DFT results

r²SCAN+D4 run on Sb4Se2S (space group R-3m) finished: bulk modulus K = 32 GPa
r²SCAN run on Au2PbP2 (space group Cmcm) finished: bulk modulus K = 92 GPa
r²SCAN+rVV10 run on indium aluminum nitride (In2AlN3) (space group Cmc21) finished: bulk modulus K = 166 GPa
r²SCAN+rVV10 run on Bi3SbSe6 (space group P21/m) finished: bulk modulus K = 31 GPa
r²SCAN run on pyrochlore In2Ru2O7 finished: bulk modulus K = 211 GPa
r²SCAN+rVV10 run on LiNbO3-type PbZnO3 finished: bulk modulus K = 154 GPa
r²SCAN run on ScFe15Pt40 intermetallic (space group P1) finished: bulk modulus K = 227 GPa
r²SCAN run on niobium aluminum boride (Nb2AlB6) (space group P6/mmm) finished: bulk modulus K = 265 GPa
r²SCAN run on CaLaNi2 (space group Amm2) finished: bulk modulus K = 45 GPa
r²SCAN run on Sc2Mg3Tl3 intermetallic (space group Pmmm) finished: bulk modulus K = 57 GPa
r²SCAN run on Mn3Pt (space group P-4m2) finished: bulk modulus K = 122 GPa [expt.: Mn3Pt (Pm-3m): bulk modulus = 111 GPa]
r²SCAN+rVV10 run on Ni2Te4I (space group C2) finished: bulk modulus K = 34 GPa
r²SCAN run on Cu24Ti4Mo3ReSe32 (space group I-42m) finished: bulk modulus K = 37 GPa
r²SCAN run on HfZr3BN3 (space group Pm-3m) finished: bulk modulus K = 239 GPa
r²SCAN run on La2C2Se (space group C2/c) finished: bulk modulus K = 74 GPa
r²SCAN run on barium bismuth gold fluoride (Ba4BiAu7F32) (space group P1) finished: bulk modulus K = 23 GPa